First-principles data

Calculations on a neutral Hf vacancy defect (site 2 of 2) in MoHf4C5 (space group R-3m, No. 166) (simulation box of 30 atoms) with DFT (PBEsol) yield a density of states within about 0.4 eV of the Fermi level of 0.403 states/eV per atom.
With DFT (r2SCAN), we obtain for a (10-10)-oriented film of NiTi6As2 (thickness ≈ 12 Å, indices referred to the ordered cell, Nb substituted for the outermost Ti) a calculated band gap of 0.0 eV.
With DFT (PBEsol), we obtain for the PdRhSc2 (110) surface (space group P4/mmm, No. 123) (4.5 Å slab) a work function of 3.6 eV.
With DFT (PBEsol), we obtain for the (100) surface of LaPtPdAl2 (space group P4/nmm) (6.5 Å film) a density of states within about 0.2 eV of the Fermi level of 0.675 states/eV per atom.